crystal; space group; theory; remark; theoretical Eg [eV]
strontium titanium manganese oxide Sr2TiMnO6; P4/mmm; AM05; not the ground state; 0.00